First-principles data

Crystal & Case & Method & Remark & Energy of the transition state less that on the clean surface, both relative to the gas [eV] \\
\hline
BH$_{3}$* → BH$_{2}$* + H* on acac-precovered Ru(0001) (2.5 acac/nm²) & 1.59 nm² cell, acac: acetylacetonate & r2SCAN+rVV10//rev-vdW-DF2 & the same calculation in rev-vdW-DF2 missed its lab check on clean surfaces' barriers; the clean surface's cell may differ in width; the top lies below the separated reactants or products & 0.27 \\
the reaction MoI2* → MoI* + I* on Mo(110) precovered with 10.7 N per nm² & 1.12 nm² cell & r2SCAN+rVV10//rev-vdW-DF2 & the same calculation in rev-vdW-DF2 missed its lab check on clean surfaces' barriers; the layer has a lower arrangement that the search missed; the barrier may be too high, as the path starts above the reactants' lowest state; the layer rearranges into a higher form than its reference, and a lower one may exist & 1.86 \\